Simulation summary

When lithium bifluoride (LiHF2) (R-3m) is calculated with HSE, the theoretical lowest direct bandgap is 10.72 eV. We ran GGA-PBEsol on Li2HgSiSe4 (I-42m) and found that its theoretical lowest direct bandgap is 1.373 eV. When CdZn2Se2Te (Cmc21) is calculated with r²SCAN, the theoretical lowest direct bandgap is 1.527 eV. We ran HSE on silver vanadium fluoride (AgVF6) (C2/m) (ε_[010] = +2%, uniaxial) and found that its theoretical lowest direct bandgap is 2.131 eV. When CdAl2SeTe3 (P1) (ε_[010] = +1.5%, uniaxial) is calculated with DD-RSH-CAM, the theoretical lowest direct bandgap is 2.712 eV. When cesium zinc aluminum fluoride (CsZnAlF6) (P312) is calculated with HSE, the theoretical lowest direct bandgap is 7.879 eV. When Rb2Sr2AsSb (P4mm) (in the unit cell of Rb2Ca2AsSb) is calculated with HSE, the theoretical lowest direct bandgap is 1.898 eV. Experiment gives unstrained AgInSe2 (I-42d) a band gap of 1.18 eV. We ran GAM on tetragonal silver indium selenide (ε_[110] = -1.5%, uniaxial) and found that its theoretical lowest direct bandgap is 0.199 eV. We ran GW (G0W0 from PBEsol) on B3PAsSb (P3m1) (P = 4 GPa) and found that its theoretical lowest direct bandgap is 2.260 eV. When potassium cadmium arsenide (K4CdAs2) (R-3m) is calculated with PBEsol+D3, the theoretical lowest direct bandgap is 0.839 eV. We ran MS2 on SrHOBr (P63mc) and found that its theoretical lowest direct bandgap is 5.049 eV. When strontium platinum tungsten oxide (SrPtWO6) (P312) is calculated with BEEF-vdW, the theoretical lowest direct bandgap is 1.896 eV.